Crystal & Space group & System & Functional & Remark & Result \\
\hline
NHN* → NH* + N* on Ru(0001) & - & - & harmonic transition-state theory on r2SCAN+rVV10//rev-vdW-DF2 & the same calculation in rev-vdW-DF2 missed its lab check on barriers & log10 of the forward rate constant in s⁻¹ (200 °C) 6.9; log10 of the forward rate constant in s⁻¹ (300 °C) 8.0; log10 of the forward rate constant in s⁻¹ (400 °C) 8.8; log10 of the backward rate constant in s⁻¹ (300 °C, per site at unit coverages) -13.3 \\
3C-silicon carbide & F-43m, No. 216 & substitutional niobium impurity at the silicon site (Nb_Si), defect charge +1, concentration 1e20 cm⁻³, carrier-phonon scattering not included & PBEsol (partly with r2SCAN force constants) + T-matrix and Boltzmann transport & the same calculation in r2SCAN missed its lab check on dopants that give free carriers; the defect's scattering is probably a little low; may not be converged in the phonon mesh; from a small supercell, whose images affect the defect strongly & lattice thermal conductivity at 300 K (free paths limited by boundaries to 20 nm) 29.1 W/(m K); lattice thermal conductivity at 300 K (free paths limited by boundaries to 100 nm) 61.3 W/(m K); lattice thermal conductivity at 300 K (free paths limited by boundaries to 1000 nm) 97.1 W/(m K) \\
bare, unpassivated amorphous InGaZnO4 & - & surface Zn atom (bonded to 3 O; 1.2 Å below the adsorbate-free surface's top heavy atom) beside intact adsorbed SiMe3(NHSiMe3), adsorbed at an areal density of 0.86/nm² & PBEsol ΔSCF on r2SCAN+rVV10 geometries & its lab check passed, but had no case like this; one small patch, and a learned potential made the glass; a bond of the surface opens & core-level Zn 2p3/2 binding-energy shift (relative to the substrate's own line) 0.31 eV \\
alpha-quartz SiO2 & P3221 & B on Si's site next to B on Si's site, charge -1, C1 symmetry, local vibrational mode: the 3rd highest of 3, shared by the defect's B and B, in a phonon gap & RPBE at r2SCAN's lattice & its lab check passed, but had no case like this; may lie within the host's longitudinal optical band & harmonic wavenumber 826 cm-1 \\
gas-phase reaction Mo(NtBu)2(OiPr)2 → Mo(NtBu)2(OH)(OiPr) + propene & - & - & transition-state theory on PBE0-D3(BJ) & not checked against measurements & log10 of the high-pressure rate constant in s⁻¹ (200 °C) -12.5; log10 of the high-pressure rate constant in s⁻¹ (300 °C) -7.9; log10 of the high-pressure rate constant in s⁻¹ (400 °C) -4.6 \\
clean Mo(110) & - & H2 adsorbed on a full inhibitor layer of (dimethylamino)trimethylsilane (bound by SiMe3(NMe2) → SiC5H14N* + ½ H2; 2.0 per nm²), 1.54 nm² supercell, gas pressure 10 Pa & transition-state theory on rev-vdW-DF2//r2SCAN+rVV10 & r2SCAN+rVV10 missed its lab check on layers' densities and losses & log10 of the equilibrium fractional coverage by the intact molecule, ignoring reactions (250 °C) -8.8 \\
gas-phase reaction WOI → WI + O & - & - & a collision-limit estimate on CCSD(T)//PBE0-D3(BJ) with Lindemann falloff & not checked against measurements & log10 of an upper bound on the rate constant in s⁻¹ (300 °C, in 100 Pa of N2) -55.5 \\
wurtzite zinc oxide & P63mc, No. 186 & oxygen self-interstitial (O_i), charge state +1, C1 symmetry & HSE06 at r2SCAN's lattice & - & bond length O-O (at the defect) 1.309 Å \\
β-Si3N4(0001) surface terminated with 6.0 NH2 and 6.0 NH per nm² & - & band of the N-H stretch of weakly hydrogen-bonded NH bonded to two Si (2 modes per cell) at the reacting site before the step Mo(CO)6 → Mo(CO)5* + CO, 1.5 nm² supercell & DFT (PBEsol) & not checked against measurements & infrared intensity (per cell, field normal to the surface) 37 km/mol \\
fragmentation of adsorbed SiI2OCH3 into CH3O and SiI2 adspecies on Si-terminated TaSi2(10-12) & - & - & rev-vdW-DF2 & - & O-Si distance in the transition state (breaking bond) 2.78 Å; magnitude of the transition state's imaginary frequency (rigid slab) 10 cm-1; net Bader charge on the adsorbate in the transition state -0.93 e; zero-point correction to the forward barrier -0.02 eV \\
monoclinic HfO2 & P21/c & Os on Hf's site, net spin 1 μB at charge -3 and 0 μB at charge -4, in a metastable form at charge -3 & HISS & one charge is never the lowest (negative U); such barriers missed their lab check, and real ones can be far lower & classical capture barrier from the configuration-coordinate curves (electron capture at charge -3) 0.05 eV; Marcus capture barrier (electron capture at charge -3) 0.05 eV \\
amorphous In-Ga-Zn-O (In:Ga:Zn = 1:1:4) & - & In atom (bonded to 6 O; 3.35 Å from the defect) at interstitial H (charge -1; as a hydroxyl; nearest metals Zn at 2.4 Å, Zn at 2.4 Å, Ga at 3.1 Å, In at 3.4 Å and Ga at 3.4 Å) & HSE06 on r2SCAN geometries & such values missed their lab check, which had only other elements; a learned potential made the glass; metals trap two of the electrons, and in HSE06 such forms are almost never as stable as charge +1 & quadrupole coupling C_Q of ¹¹⁵In -180 MHz \\
a-GaZnO (Ga:Zn = 5:1) & - & Ga atom (neighbours O at 1.87, 1.91, 2.01 and 2.17 Å; nearest metal Ga at 2.73 Å; 1.85 Å from the defect) with the most spin in its sphere at an O vacancy holding one H (charge 0; as H on metal; the missing O was bonded to 3 Ga and 1 Zn; nearest metals Ga at 1.6 Å, Ga at 1.9 Å, Ga at 2.3 Å, Zn at 2.7 Å and Ga at 3.4 Å) & r2SCAN meta-GGA & a learned potential made the glass; this form is never the stable one in HSE06 & net s spin on the atom (in its PAW sphere) 0.109 electrons; net p spin on the atom (in its PAW sphere) 0.101 electrons; net d spin on the atom (in its PAW sphere) 0.008 electrons \\
hydroxylated α-Al2O3(0001), with 15.3 bridging OH per nm² & - & reaction (O)2AlCl* + H2O → (O)2Al(OH)* + HCl (co-reactant's ligand exchange; following O-H* + AlCl3 → O-AlCl2* + HCl and then O-H* + O-AlCl2* → (O)2AlCl* + HCl; the grafted Al is bonded to two O and one OH of the surface), 1.37 nm² cell & r2SCAN+rVV10 & not checked against measurements & adsorption energy before reaction (negative if bound) -0.69 eV; reaction energy (from the separated reactants to the separated products) 0.55 eV; reaction energy (from the separated reactants to the adsorbed products, before desorption) -0.16 eV; desorption energy of the gaseous product 0.71 eV \\
gaseous AlF2 & - & name: aluminium difluoride & binary-encounter-Bethe (BEB) theory on Hartree-Fock orbitals with an ωB97M-V threshold & not checked against measurements & total electron-impact ionization cross section at 70 eV 4.22 Å²; total electron-impact ionization cross section at 100 eV 4.35 Å²; total electron-impact ionization cross section at 200 eV 3.80 Å²; total electron-impact ionization cross section at 500 eV 2.44 Å²; total electron-impact ionization cross section at 1000 eV 1.53 Å² \\
a-InGaO (In:Ga = 1:5) & - & O atom (bonded to 3 Ga; 3.57 Å from the defect) at interstitial H (charge -1; as a hydroxyl; nearest metals Ga at 2.6 Å, Ga at 2.6 Å, Ga at 2.7 Å, Ga at 2.8 Å and Ga at 2.8 Å) & r2SCAN meta-GGA & not checked against measurements; a learned potential made the glass; metals trap two of the electrons, and in HSE06 such forms are almost never as stable as charge +1; includes a lasting rearrangement of the glass; without the cell's charged background, about 0.2 eV higher per unit of positive charge; with the core hole its sign may differ & initial-state O 1s binding-energy shift (relative to its element's mean in the defect-free film) -0.18 eV; initial-state O 1s binding-energy shift (relative to the same atom without the defect) -0.02 eV \\
the reaction CH3CH(CH3)OH* → CH3CH(CH3)O* + H* on Si-terminated C49-TiSi2(021) (axes a < c < b) & - & - & r2SCAN+rVV10//rev-vdW-DF2 & the same calculation in rev-vdW-DF2 missed its lab check & activation barrier from the adsorbed reactant 0.37 eV; energy of the transition state relative to the gas-phase reactant -0.35 eV \\
wurtzite aluminum nitride & P63mc, No. 186 & aluminum–nitrogen divacancy (V_Al–V_N), net charge +3, electron spin 3/2, roughly Cs local symmetry & PBEsol on HSE06 geometries & a state with opposed spins is lower; the ground state is unsure & net spin on all the Al atoms 0.08 electrons; net spin on all the N atoms 2.92 electrons \\
amorphous In-Ga-Zn-O (In:Ga:Zn = 4:2:3) & - & H atom (neighbours Ga at 1.59 Å (which has 3 O); nearest O at 2.42 and 2.50 Å) at an O vacancy holding two H (charge +2; as one H on metal and a hydroxyl; the missing O was bonded to 2 In and 2 Ga; nearest metals Ga at 1.8 Å, Ga at 2.2 Å, In at 2.4 Å, In at 2.5 Å and Zn at 3.5 Å) & LAK on r2SCAN geometries & such values missed their lab check, which had only other elements; a learned potential made the glass & quadrupole coupling C_Q of ²H 0.070 MHz; field-gradient asymmetry η 0.05 \\
gas-phase reaction C6H5NH2 + SiCl(OSiH3)3 → HCl + Si(OSiH3)3(NHC6H5) & - & second reactant: a molecular model of a chloride; surface modeled: silica & r2SCAN-D4//ωB97X-D3(BJ) & not checked against measurements & transition-state enthalpy at 298 K (relative to the separated reactants, singlet path, step 1 of 2) 39.8 kJ/mol \\
Si(111) with every top Si atom bearing a single F & - & etch step F2(g) → F (on a further Si) + F (on its neighbour Si and a further Si), with the surface's Si-Si parted (the first reaction of F2 near the Si-Si back bond of (*Si)2SiF2; once the site has reacted with 1 F2), surface unit cell of 1.15 nm² & transition-state theory on RPBE//r2SCAN+rVV10 & r2SCAN+rVV10 missed its lab check on barriers; a lower path may exist; an adsorbed atom starts beneath the surface; another bond may react more easily & log10 of the rate of crossing the barrier in s⁻¹ (from the gas at 1 Torr, per free site, 25 °C) -4.1; log10 of the rate of crossing the barrier in s⁻¹ (from the gas at 1 Torr, per free site, 250 °C) -0.8; log10 of the rate of crossing the barrier in s⁻¹ (from the gas at 1 Torr, per free site, 600 °C) 1.1 \\
amorphous In-Ga-Zn oxide (In:Ga:Zn = 2:2:1) & - & Ga atom (bonded to 4 O at 1.82 to 1.88 Å), defect-free, quenched sample 1 & HSE06 on r2SCAN geometries & such values missed their lab check; a learned potential made the glass & quadrupole coupling C_Q of ⁷¹Ga 13.3 MHz \\
gas-phase reaction Ga(NEtMe)3 + H2O → Ga(NEtMe)2(OH) + HNEtMe & - & - & transition-state theory on PBE0-D3(BJ) & not checked against measurements; the saddle lies below the separated products; the reactants first form a complex; the barrier from the reactants' complex may be much higher & log10 of the rate per molecule in s⁻¹ under 100 Pa of the co-reactant (200 °C) 5.0; log10 of the rate per molecule in s⁻¹ under 100 Pa of the co-reactant (300 °C) 4.4; log10 of the rate per molecule in s⁻¹ under 100 Pa of the co-reactant (400 °C) 4.0 \\
a-TiO2 with an OH site density of 4.1 sites/nm² & - & reaction O-H* + Ru(tmm)(CO)3 → O-Ru(CO)3(tmm·H)* (Ru(tmm)(CO)3 = tricarbonyl(trimethylenemethane)ruthenium) at a full inhibitor layer of butanethiol (bound by BuSH + OH* → C4H9S* + H2O; 2.7 per nm²), less one molecule per cell,, 1.46 nm² supercell, gas pressure 10 Pa & transition-state theory on rev-vdW-DF2//r2SCAN+rVV10 & not checked against measurements; one patch of a glass that a learned potential made; with estimated vibrations & log10 of the rate constant of the reaction from the adsorbed state in s⁻¹ (250 °C) 4.0 \\